Formula  System  Method  Remark  Result
a-InGaZnO (In:Ga:Zn = 2:1:2)  O atom (bonded to 2 Ga and 2 Zn; 3.45 Å from the defect) at an O vacancy holding two H (charge +2; as one H on metal and a hydroxyl; the missing O was bonded to 2 In and 1 Zn; nearest metals In at 1.8 Å, Zn at 2.5 Å, Zn at 2.7 Å, In at 2.8 Å and Zn at 3.2 Å)  LAK on r2SCAN geometries  such values missed their lab check; a learned potential made the glass; the structure isn't a minimum in HSE06; includes a lasting rearrangement of the glass  electric quadrupole coupling constant C_Q of the O-17 nucleus -3.00 MHz
non-crystalline Ga-Zn oxide of metal composition Ga:Zn = 1:1  O atom (bonded to 2 Ga and 1 Zn; 2.57 Å from the defect) at an O vacancy with one H 4.0 Å away (charge -1; as H on metal; the missing O was bonded to 2 Ga and 2 Zn; the metals nearest to the vacant site are Ga at 1.3 Å, Zn at 1.8 Å, Zn at 2.1 Å, Zn at 3.2 Å and Zn at 3.4 Å)  DFT-r2SCAN  such values missed their lab check; a learned potential made the glass; metals trap two of the electrons  electric quadrupole coupling constant C_Q of the O-17 nucleus 4.35 MHz; η_Q 0.47